Simulation summary

At the vdW-DF2 level, orthorhombic HfIrSi [#62] shows a B0 of 182 GPa. According to r2SCAN+D3(BJ), rhombohedral zinc aluminum selenide [#166] (+3% biaxial strain in the (0001) plane, other dimensions held) has an electron effective mass m* of 0.18 m0. At the SOGGA level, Li2NiO2 [P-3m1] (spins up-up-down) shows a max. atomic spin moment ms of 1.505 Bohr magnetons and an energy relative to the FM-initialized state of 31.10 meV per Ni atom. At the r2SCAN level, Ba2CuNi3P8 [P-4m2] shows an a-axis length of 6.547 Å, a unit-cell parameter c of 5.812 Å, a density of 5.080 g/cm3, an average nearest-neighbor distance ⟨dNN⟩ of 2.364 Å, a shortest center-to-vertex distance in the Cu coordination polyhedron of 2.294 Å and a distance from Cu to its farthest first-shell neighbor of 2.294 Å.